crystal	case	theory	remark	electron work function [eV]
MoReS4	sheet	DFT-PBEsol	-	4.52
ordered FeS0.5Te0.5	two-dimensional crystal, +1.2% in-plane uniaxial strain perpendicular to the shortest lattice vector	MS2	doubtful	4.41
Sn2TiSe6	two-dimensional crystal, uniaxial Δa/a0 = +1.5%, with a the shortest lattice vector	DFT-PBE	-	5.70
iron(II) chromate	two-dimensional crystal, +1.5% in-plane uniaxial strain perpendicular to the shortest lattice vector	DFT-PBE	-	7.02
ZrSrTe6	two-dimensional crystal, biaxially strained in plane by +3.6%	DFT-PBEsol	doubtful	4.68
VSe2	sheet	vdW-DF	-	5.40
manganese selenide	two-dimensional crystal, using the FeSe cell parameters	DFT-PBE	-	4.50
GeIn2Te4	sheet, -0.75% biaxial strain in its plane	WC	-	4.99